| crystal | symmetry | case | method | result |
|---|---|---|---|---|
| RuAsP | Pmn21 | -2.25% uniaxial strain along [001] | PET-MAD-S 1.6+D3(BJ) (machine-learned potential) | lowest optical phonon at the zone centre (negative if imaginary) 127.4 cm⁻¹ |
| PbSnGe2 | P3m1 | - | PET-OMat-S (machine-learned potential) | lowest optical phonon at the zone centre (negative if imaginary) 22.63 cm⁻¹ |
| HfZr3O8 | P-4m2 | +1.5% biaxial strain in the (001) plane | PET-OMat-S (machine-learned potential) | volume 11.8 Å³/atom |
| tetragonal PtPd | I4$_1$/amd | +3.6% shear strain between [001] and [110] | PET-OMAD-S (machine-learned potential) | energy relative to the unstrained cell 4.450 meV/atom; shear stress 2.731 GPa |
| tetragonal BST 50/50 (BaSrTi$_2$O$_6$) | P4/mmm | P4/mmm order with 67% unlike pairs | rigid-ion Morse (force field) | energy relative to the P4/mmm order with 33% unlike pairs 2.659 meV/atom |
| monoclinic GeSi$_2$N$_4$ | P2$_1$/m | at 5 GPa | PBEsol | hole mass (harmonic mean over directions) 1.125 m_e |
| rhombohedral Al$_2$CS | R3m | +1% uniaxial strain along [1-100], other dimensions held | PBE | mean distance to the nearest neighbour 2.050 Å; shortest distance from S to its first shell of neighbours 2.328 Å; longest distance from S to its first shell of neighbours 2.618 Å |
| orthorhombic VW | Cmmm | +1% biaxial strain in the (001) plane | MACE-MPA-0 (machine-learned potential) | energy relative to the unstrained cell 4.096 meV/atom; mean in-plane stress, positive in tension 4.335 GPa |